Calculated properties

Calculations on La6Co2Ni in P-31m with PET-OMat-S (machine-learned potential) (remark: without LO-TO splitting) yield an ω_max(Γ) of 153 cm-1.
With SevenNet-0 (machine-learned potential), we obtain for CoPt5 in #123 (remark: without LO-TO splitting) an ω_max(Γ) of 203 cm-1.
Calculations on YbHg2 in #191 with PET-OMat-S (machine-learned potential) (remark: without LO-TO splitting) yield an ω_max(Γ) of 130 cm-1.
Calculations on HfSeH2 in R-3m with MACE-MPA-0+D3(BJ) (machine-learned potential) (remark: without LO-TO splitting) yield an ω_max(Γ) of 1310 cm-1.
With MACE-MPA-0 (machine-learned potential), we obtain for SrSbAsO6 in #149 (remark: without LO-TO splitting) an ω_max(Γ) of 672 cm-1.
With rVV10, we obtain for GeBiGaTe4 in #12 (remark: without LO-TO splitting) an ω_max(Γ) of 149 cm-1.
Calculations on Ru2CoCuAl4 in #99 with GGA-PBEsol (remark: without LO-TO splitting) yield an ω_max(Γ) of 384 cm-1.
With rVV10, we obtain for NbPtS2Se2 in Pm (remark: without LO-TO splitting) an ω_max(Γ) of 335 cm-1.
With GGA-PBEsol, we obtain for Nb5Ir4Pd in #123 (remark: without LO-TO splitting) an ω_max(Γ) of 233 cm-1.
With GGA-PBEsol, we obtain for TaNb2W2Mo in #38 (remark: without LO-TO splitting) an ω_max(Γ) of 268 cm-1.
Calculations on CaVB4 in #191 with GGA-PBEsol (remark: without LO-TO splitting) yield an ω_max(Γ) of 834 cm-1.
Calculations on V2W in P63/mmc with GGA-PBEsol (remark: without LO-TO splitting) yield an ω_max(Γ) of 430 cm-1.
Calculations on CoCu5Al4 in #12 with EAM (force field) (remark: without LO-TO splitting) yield an ω_max(Γ) of 309 cm-1.
With EAM (force field), we obtain for Au8Cu in I4/mmm (remark: without LO-TO splitting) an ω_max(Γ) of 147 cm-1.
With GGA-PBEsol, we obtain for RuAsSe in P21 (remark: without LO-TO splitting) an ω_max(Γ) of 320 cm-1.
Calculations on NiAuIn2 in #164 with PET-OMat-S (machine-learned potential) (remark: without LO-TO splitting) yield an ω_max(Γ) of 196 cm-1.